Task: estimate the DD-r2SCAN result for the F_{N}–Hᵢ center in wurtzite GaN in P6₃mc (net spin moment: 0 μB for charge +3, 1 μB for charge +2) (remark: one charge is never the lowest (negative U); the pair isn't bound at some charges).
Answer: (+2/+3) defect level above the top of the valence band 2.78 eV and (+2/+3) defect level below the bottom of the conduction band 0.91 eV

Task: estimate the dielectric-dependent range-separated hybrid r2SCAN result for Al_W+V_Se defect complex in free-standing 2H-WSe₂ single layer (remark: such values missed their lab check).
Answer: (-2/-1) defect level above the top of the valence band 2.43 eV, (-2/-1) defect level below the bottom of the conduction band 0.15 eV and ε(-1/-2) − E_vac -3.34 eV

Q: What does DD-RSH-CAM give for the point defect Sc_{B} in zinc-blende BP (remark: less sure for a partly filled d or f shell)?
A: The (0/+1) defect level above the top of the valence band is 0.56 eV and the (0/+1) defect level below the bottom of the conduction band is 1.39 eV.

Task: estimate the DD-r2SCAN result for Mg on Si's site next to interstitial F in 4H-SiC in P63mc (in its lowest form at each charge) (remark: the spin is unsure; not checked against measurements).
Answer: (0/+1) defect level above the top of the valence band 0.69 eV, pressure derivative of the (+1/0) level position above the valence-band maximum 2 meV/GPa and pressure coefficient of the depth of the (+1/0) charge transition level below the conduction band edge 1 meV/GPa